Calculations on a Ga-on-Al substitution paired with an O-on-N substitution (Ga_Al–O_N) in w-aluminum nitride (charge state +1) with DFT (r2SCAN) yield a mean QTAIM charge q(Al) of 2 atoms 3.9 Å from the centre of the defect of 2.41 e and a mean QTAIM charge q(N) of 2 atoms 3.9 Å from the centre of the defect of -2.41 e.
With DFT (r2SCAN), we obtain for a Si-on-Al substitution (Si_Al) in α-alumina (space group R-3c, rhombohedral) (charge -1, atom: Al with 6 O at 1.99 to 2.05 Å and 1 Si at 2.35 Å, 2.3 Å from the defect) a net Bader charge on Al in the ground state of 2.47 e and a shift in the QTAIM atomic charge of Al from its value in the defect-free crystal of -0.04 e.